First-principles data

r²SCAN+U run on BaNi(PO₄)₂ (C2/m, monoclinic) finished: Ni quadrupolar coupling magnitude = 4.17 MHz, highest Ni NQR frequency = 2.20 MHz, zz component of the P electric-field-gradient tensor in its principal axis system = -2.16 ×10²¹ V/m², P quadrupolar asymmetry parameter ηQ = 0.28
r²SCAN+U run on PtCr₂O₆ (Pnnm, orthorhombic) finished: magnitude of ms(Cr) with SOC = 1.96 Bohr magnetons, total spin magnetization with SOC = 4.01 μB per formula unit
r2SCAN run on Ca₂LaSbO₆ (Pc, monoclinic) finished: elastic stiffness constant C44 = 72.7 GPa, elastic stiffness constant C55 = 61.1 GPa, elastic stiffness constant C66 = 71.2 GPa, elastic stiffness constant C15 = -0.6 GPa, elastic stiffness constant C25 = -15.3 GPa, elastic stiffness constant C35 = 16.4 GPa
r2SCAN run on TbRh₃B₂ (P6/mmm, hexagonal) finished: plasma frequency ωp = 4.96 eV, rms Fermi velocity ⟨v_F²⟩^(1/2) = 5.88 ×10⁵ m/s, ρλ = 12.4 ×10⁻¹⁶ Ω m², ωp,min = 3.02 eV, maximum plasma frequency = 7.47 eV, best-axis ρλ = 5.83 ×10⁻¹⁶ Ω m²